Calculations on H2O adsorbed on a full inhibitor layer of butanal (bound by butanal → C4H7O* + ½ H2; 3.8 per nm²) on bare Ru(0001) (1.57 nm² cell) with r²SCAN+rVV10 (remark: includes a rearrangement of the surface) yield a closest O···Ru contact, O of the molecule to Ru of the surface of 2.22 Å, a closest H···O contact, H of the molecule to O of the surface of 1.65 Å, a maximum O-H bond strain in the molecule on adsorption of 3 % and an adsorbate net charge from Bader analysis of 0.05 e.